{"compound": "Sn3Pb3S2Se4", "space_group": "C2, monoclinic", "method": "r²SCAN", "lattice constant a [Å]": 7.388, "unit-cell parameter b [Å]": 12.98, "lattice constant c [Å]": 7.386, "calculated density [g cm⁻³]": 6.757, "avg. NN distance rNN [Å]": 2.865, "angle between the a and c axes of the conventional cell [°]": 109.6}